HI* → H* + I* on CO-precovered Rh(111) (9.9 CO/nm²), 1.01 nm² of surface per periodic cell by optB88-vdW//rev-vdW-DF2 (remark: the same calculation in rev-vdW-DF2 missed its lab check on clean surfaces' barriers) -> reverse activation energy relative to the separately adsorbed products 1.58 eV